Simulation summary

| Compound | Theory | Remark | Cahill-Pohl minimum thermal conductivity at 300 K [W/(m K)] | Cahill-Pohl minimum thermal conductivity at high temperature [W/(m K)] | Longitudinal speed of sound [km/s] | Transverse speed of sound [km/s] |
|---|---|---|---|---|---|---|
| amorphous Ge₃₆Te₁₄S₅₀ | r2SCAN+rVV10 | a learned potential made the glass; its conductivities tend to be high | 0.33 | 0.33 | 2.64 | 1.47 |
| amorphous (SiO₂)₀.₄₃₇(HfO₂)₀.₄₁₄(La₂O₃)₀.₁₄₉ | r2SCAN+rVV10 | a learned potential made the glass | 0.84 | 0.92 | 4.67 | 2.45 |
| amorphous Al53B40Si7 oxide | r2SCAN+rVV10 | a learned potential made the glass | 1.3 | 1.6 | 6.77 | 3.80 |
| amorphous Hf₀.₇₅Si₀.₂₅O₀.₈N₀.₈ | r2SCAN+rVV10 | a learned potential made the glass | 0.95 | 1.1 | 5.06 | 2.63 |